Calculations on antipolar orthorhombic (Pbca) HfO2 with Sr on 3.12% of the cation sites and W on 3.12% of the cation sites (stress-free, one quasi-random Hf30SrWO64 cell) with r2SCAN+rVV10 yield a mean Bader charge on Sr atoms of 1.59 e, a mean Bader charge on Hf atoms of 2.73 e, a mean Bader charge on W atoms of 3.14 e and a mean Bader charge on O atoms of -1.35 e.